Calculated properties

orthorhombic Zr2Re (Cmcm), without spin polarization by r²SCAN → ρ 10.33 g/cm³, cohesive energy Ec 6.51 eV per atom, density of states at the Fermi energy 0.611 per eV per atom
CuIn2GeO6 (C2/c) by r²SCAN → ρ 6.20 g/cm³, formation energy ΔEcp relative to the most competing phases 14 meV/atom, cohesive energy Ec 4.58 eV per atom